Within r2SCAN meta-GGA, HfZr₃Pd₄Ge₄ (space group Pm) is found to have a mean interatomic distance between zirconium and its 15 nearest neighbouring atoms of 3.105 Å and a mean interatomic distance between hafnium and its 15 nearest neighbouring atoms of 3.098 Å.